Calculated properties

Task: estimate the r²SCAN+SOC result for Cd substituting for Pd (site 2 of 5) in ScNbPd14 (P4/mmm) (1 in 28).
Answer: electronic DOS in a window of about ±0.4 eV centered on the Fermi energy 0.859 states/eV per atom

Q: What does rVV10 give for N substituting for O (N_{O}) in Sr2CoO2Br2 (I4/mmm) (1 in every 10 substituted)?
A: The substitution energy E_sub is 3.33 eV.

Q: What does rVV10 give for Ti2MnSe3S3 (Cm)?
A: The electronic DOS in a window of about ±0.4 eV centered on the Fermi energy is 0.363 states/eV per atom, the spin polarization near the Fermi level is -14.12 %, the maximum site-projected spin moment is 2.758 μ_B and the mixing enthalpy with respect to C2/m Ti2MnSe6 and C2/m Ti2MnS6 is -11.26 meV/atom.

Q: What does r²SCAN+rVV10 give for Ti2NbNi3Cu3Al3 (Imm2)?
A: The mean atomic volume is 13.0 Å^3/atom.

Task: estimate the HSE06 result for a (110)-oriented surface of LiCaCoH6 (F-43m) (4.7 Å thick).
Answer: electron affinity 1.66 eV

Task: estimate the PBEsol result for a (10-10)-oriented surface of PdNi3 (R-3m) (4.4 Å thick).
Answer: work function Φ 4.99 eV

Q: What does r²SCAN give for a neutral Ru antisite on the Cr site (Ru_{Cr}) in CrRuFeGe (R3m) (32-atom simulation cell, with respect to the elemental phases) (remark: doubtful)?
A: The ΔEf is 1.06 eV.

Q: What does PBEsol give for neutral O at an interstitial site (O_{i}) in Ni3CuAl4 (Im-3m) (supercell of 32 atoms)?
A: The electronic DOS in a window of about ±0.4 eV centered on the Fermi energy is 0.332 states/eV per atom.

Q: What does r²SCAN give for IrNi2RuCu2 (C2/m)?
A: The calculated E_gap is 0.00 eV.

Q: What does HSE06 give for Pt6ZnSb (Fm-3m)?
A: The electronic DOS in a window of about ±0.4 eV centered on the Fermi energy is 0.431 states/eV per atom.

Q: What does PBEsol give for Ag substituting for Ta (Ag_{Ta}) (3-fold site) in TaN (P-62m) (Ag doping level: 5.56%)?
A: The electronic DOS in a window of about ±0.4 eV centered on the Fermi energy is 0.202 states/eV per atom.

Task: estimate the PBEsol result for Zr substituting for Ta (next to 10 Co and 2 Rh) in Ta3RhCo8 (P2/m) (1 in 6).
Answer: electronic DOS in a window of about ±0.4 eV centered on the Fermi energy 1.109 states/eV per atom

Q: What does HSE06 give for the (001) surface of Pb2PdCl6 (P21/c) (12.1 Å film)?
A: The calculated E_gap is 3.06 eV.

Task: estimate the PBEsol result for LuCuAs2 (P4/nmm).
Answer: enthalpy of formation -0.79 eV atom⁻¹

Task: estimate the PBEsol+DMFT result for Zr substituting for Hf (Zr_{Hf}) in HfFe2Al (P4/mmm) (Zr doping level: 25%).
Answer: maximum long-time d-shell magnetic moment in the paramagnetic phase 0.463 μ_B and maximum equal-time d-shell moment 1.726 μ_B

Task: estimate the r²SCAN result for a (100)-oriented surface of MgY2Cu2 (P4/mbm) (3.8 Å thick).
Answer: average nearest-neighbor distance 2.735 Å, vertical distance between the film's topmost and bottommost nuclei 2.583 Å and shortest interatomic distance 2.722 Å